DFT results

| Compound | Symmetry | System | Method | Hole mobility at 600 K (AMSET) [cm² V⁻¹ s⁻¹] | AMSET hole mobility along the second-best axis at 600 K [cm² V⁻¹ s⁻¹] | Relative contribution of polar optical phonons to hole scattering in the pure crystal at 600 K [%] | Fröhlich scattering rate for holes in the pristine material at 600 K [per ps] | μ_h (p = 10¹⁹ cm⁻³, 600 K, AMSET) [cm² V⁻¹ s⁻¹] | AMSET electrical conductivity at 600 K for a hole concentration of 10¹⁹ cm⁻³ [S/cm] |
|---|---|---|---|---|---|---|---|---|---|
| MgSb2Te4 | R-3m | temperature: 600, bands: hse06, carriers: holes, doping: 19 | AMSET without the carriers' screening of phonons (r2SCAN's bands fitted to HSE06's, with spin-orbit coupling) | 30 | 34 | 95 | 110.9 | 27 | 44 |